Calculated properties

When C18H14N2O3S [P-1, #2] is calculated with r2SCAN+rVV10, the hole effective mass m_h* at 2° to the [1−10] axis is 5.4 mₑ and the hole effective mass m_h* at 3° to the [110] axis is 36 mₑ.
We ran r²SCAN on Cu2MgSc [P6_3/mmc, #194] and found that its nearest-neighbour spacing d(Cu–Cu) is 2.50 Å, its closest Mg–Cu contact distance is 2.64 Å and its closest Sc–Cu contact distance is 2.68 Å.